Simulation summary

| formula | symmetry | system | theory | result |
|---|---|---|---|---|
| ordered Rb$_{0.5}$Li$_{0.5}$Cl | Cmcm | point defect $\mathrm{S_{Cl}}$ (4-fold site), 1 out of 24 | GGA-PBEsol | substitutional energy 3.33 eV |
| LuO2 | C2/m | (010) surface, 5.3 Å film | r²SCAN+SOC | theoretical smallest valence-to-conduction band gap at the same k-point 2.602 eV |